First-principles data

ωB97M-V//ωB97X-D3(BJ) predicts that the gas-phase dissociative ionization e⁻ + AlH2(NiPr2) → AlH2⁺ + NiPr2 + 2 e⁻ (remark: not checked against measurements) has an Eth (thermochemical, 0 K) of 11.02 eV.
r²SCAN-D4//ωB97X-D3(BJ) predicts that the reaction CCl2BrI(g) + e⁻ → CCl2I⁺(g) + Br⁻(g) + e⁻ (remark: not checked against measurements) has an Eth (thermochemical, 0 K) of 6.52 eV.
PBE0-D3(BJ)//ωB97X-D3(BJ) predicts that the gas-phase dissociative electron attachment e⁻ + Ir(EtCp)(C2H4) → Ir(C2H4) + EtCp⁻ (remark: not checked against measurements) has an Eth (thermochemical, 0 K) of 2.36 eV.
PBE0-D3(BJ)//ωB97X-D3(BJ) gives the reaction ZrClBr(g) + e⁻ → ZrCl⁺(g) + Br⁻(g) + e⁻ (remark: not checked against measurements) an Eth (thermochemical, 0 K) of 7.99 eV.
B2GP-PLYP-D3(BJ)//ωB97X-D3(BJ) predicts that the gas-phase ion-pair formation e⁻ + Mo(CO)3(PMe3) → Mo(CO)3⁻ + PMe3⁺ + e⁻ (remark: not checked against measurements) has an Eth (thermochemical, 0 K) of 8.35 eV.
B2GP-PLYP-D3(BJ)//ωB97X-D3(BJ) gives the gas-phase ion-pair formation e⁻ + Si(CH2SiMe3)Cl3 → SiCl3⁻ + CH2SiMe3⁺ (rearranged) + e⁻ (remark: not checked against measurements) an Eth (thermochemical, 0 K) of 7.64 eV.
PBE0-D3(BJ)//ωB97X-D3(BJ) predicts that the gas-phase dissociative electron attachment e⁻ + SbH2(SiMe3) → SbH(SiMe3)⁻ + H (remark: not checked against measurements) has an Eth (thermochemical, 0 K) of 1.21 eV.
PBE0-D3(BJ)//ωB97X-D3(BJ) gives the gas-phase electron-impact dissociative ionization e + BCl3(NH3) → BCl3⁺ + NH3 + 2e (remark: not checked against measurements) an Eth (thermochemical, 0 K) of 12.27 eV.
B2GP-PLYP-D3(BJ)//ωB97X-D3(BJ) predicts that the gas-phase dissociative ionization e⁻ + MoCp2Me → MoCp2 + CH3⁺ + 2 e⁻ (remark: not checked against measurements) has an Eth (thermochemical, 0 K) of 11.68 eV.
B2GP-PLYP-D3(BJ)//ωB97X-D3(BJ) predicts that the GaH⁺ + OH⁻ channel in the electron-impact ion-pair dissociation of gas-phase GaH(OH) (remark: not checked against measurements) has an Eth (thermochemical, 0 K) of 9.59 eV.
r²SCAN-D4//ωB97X-D3(BJ) predicts that the production of OH⁻ plus MoOCl by dissociative attachment of a free electron to vapor-phase MoOCl(OH) (remark: not checked against measurements) has an Eth (thermochemical, 0 K) of 2.91 eV.
ωB97M-V//ωB97X-D3(BJ) predicts that the gas-phase DEA reaction OsOCl + e⁻ → OsCl + O⁻ (remark: not checked against measurements; unsure, as CCSD(T) disagrees) has an Eth (thermochemical, 0 K) of 4.37 eV.
CCSD(T)//ωB97X-D3(BJ) gives the gas-phase negative-ion formation process BCl + e⁻ → Cl⁻ + B (remark: not checked against measurements) an Eth (thermochemical, 0 K) of 1.68 eV.
r²SCAN-D4//ωB97X-D3(BJ) predicts that the reaction GaCl2(OSiH3)(g) + e⁻ → GaCl(OSiH3)⁺(g) + Cl⁻(g) + e⁻ (remark: not checked against measurements) has an Eth (thermochemical, 0 K) of 8.53 eV.
B2GP-PLYP-D3(BJ)//ωB97X-D3(BJ) gives the gas-phase dissociative electron attachment e⁻ + MnOF2 → MnOF⁻ + F (remark: not checked against measurements; the double hybrid and the other functionals disagree; spin-contaminated) an Eth (thermochemical, 0 K) of 0.91 eV.
PBE0-D3(BJ)//ωB97X-D3(BJ) predicts that the gas-phase DEA reaction HfOI + e⁻ → HfO⁻ + I (remark: not checked against measurements; includes a large, rough spin-orbit shift) has an Eth (thermochemical, 0 K) of 2.28 eV.
PBE0-D3(BJ)//ωB97X-D3(BJ) gives the gas-phase electron-impact dissociative ionization e + Zr(CF3)Cl3 → ZrCl3⁺ + CF3 + 2e (remark: not checked against measurements) an Eth (thermochemical, 0 K) of 10.47 eV.
B2GP-PLYP-D3(BJ)//ωB97X-D3(BJ) predicts that the gas-phase DI channel e⁻ + GaF(NH2) → 2e⁻ + Ga(NH2)⁺ + F (remark: not checked against measurements) has an Eth (thermochemical, 0 K) of 12.03 eV.
B2GP-PLYP-D3(BJ)//ωB97X-D3(BJ) gives the gas-phase dissociative electron attachment e⁻ + SiH2(SMe) → SiH(SMe) + H⁻ (remark: not checked against measurements) an Eth (thermochemical, 0 K) of 1.71 eV.
B2GP-PLYP-D3(BJ)//ωB97X-D3(BJ) gives the gas-phase dissociative ionization e⁻ + InH2Me → InHMe + H⁺ + 2 e⁻ (remark: not checked against measurements) an Eth (thermochemical, 0 K) of 16.51 eV.
B2GP-PLYP-D3(BJ)//ωB97X-D3(BJ) predicts that the reaction SnH2(CF3)(g) + e⁻ → SnH(CF3)⁺(g) + H⁻(g) + e⁻ (remark: not checked against measurements) has an Eth (thermochemical, 0 K) of 10.28 eV.
PBE0-D3(BJ)//ωB97X-D3(BJ) gives the gas-phase DI channel e⁻ + WOF4 → 2e⁻ + WF4⁺ + O (remark: not checked against measurements) an Eth (thermochemical, 0 K) of 15.92 eV.
r²SCAN-D4//ωB97X-D3(BJ) gives the gas-phase ion-pair formation e⁻ + MoO2Cl(NEt2) → MoOCl(NEt2)⁺ + O⁻ + e⁻ (remark: not checked against measurements) an Eth (thermochemical, 0 K) of 12.36 eV.
ωB97M-V//ωB97X-D3(BJ) predicts that the gas-phase dissociative electron attachment e⁻ + HfF4(NMe3) → HfF3(NMe3) + F⁻ (remark: not checked against measurements) has an Eth (thermochemical, 0 K) of 3.75 eV.